Computed values

formula	space group	functional	phonon-limited resistivity at 300 K along the best direction in r2SCAN [μΩ cm]
Nd2RhCu	P2_1/m, #11	DFT (r2SCAN)	30.64